## (0001) face of ruthenium with 25% of its hcp hollows filled by oxygen in a 2×2 superstructure, N atom (bonded to 2 C and Si, and to Ru of the surface) of intact adsorbed SiH2(NEt2)2, coverage = 0.57/nm2
r2SCAN+rVV10 results
remark: partly dissociated, with a bond stretched by over 18%; at best metastable, as a reacted form is lower; a bond of the surface opens
shortest N–C bond: 1.48 Å
maximum bond distance r_max(N–C): 1.49 Å
length of the N–Si bond: 1.80 Å
N–Ru bond length to the surface: 2.42 Å
perpendicular height above the outermost heavy atom of the adsorbate-free substrate: 1.3 Å